First-principles data

Crystal & Case & Method & Remark & H$_{rel}$ (298 K, separated reactants as zero) [kJ mol⁻¹] \\
\hline
the reactant complex of the gas-phase protolysis W(OH)Cl4 + H2O → W(OH)2Cl3 + HCl & doublet & ωB97M-V//ωB97X-D3(BJ) & not checked against measurements; strong spin-orbit coupling is left out & -70.4 \\